compound	functional	remark	result
MnSb (101̄1) on a CaZn₂P₂ (0001) substrate	r2SCAN+rVV10	this method failed a lab check: work of separation	work of separation per unit area 1.27 J m-2
SrNbO₃ (010) on an Ir₃Si₄ (100) substrate	r2SCAN+rVV10	-	work of separation per unit area 2.39 J m-2; smallest cross-interface atomic separation 1.67 Å; contact potential difference Φ(SrNbO₃) − Φ(Ir₃Si₄) -2.87 eV
R-3c TeO3(10-11) on P63mc AlN(10-10)	r2SCAN+rVV10	-	work of separation per unit area 3.05 J m-2; smallest cross-interface atomic separation 1.53 Å; interfacial dipole shift 2.35 eV
Pm-3m Na3OCl(100) on I4/mmm CaO2(001)	r2SCAN+rVV10	-	work of separation per unit area 1.03 J m-2; smallest cross-interface atomic separation 2.21 Å; interfacial dipole shift -1.07 eV
Pb (001)/δ-MoN-type MoN (101̄1) interface	r2SCAN+rVV10	-	interface separation energy 1.62 J m-2; min(W_sep, 2γ_metal) 0.93 J m-2; contact angle 0 °; equilibrium interface separation deq 2.15 Å
CuMnAs (100) on a Ba₃Nb₂O₈ (011̄2) substrate	r2SCAN+rVV10	this method failed a lab check: work of separation	work of separation per unit area 0.98 J m-2
MgAu (110) on a BeO (112̄0) substrate	r2SCAN+rVV10	this method failed a lab check: work of separation	work of separation per unit area 0.46 J m-2
InSb (110) on a LaInO₃ (100) substrate	r2SCAN+rVV10	-	work of separation per unit area 0.64 J m-2; smallest cross-interface atomic separation 2.13 Å; interfacial dipole shift 0.58 eV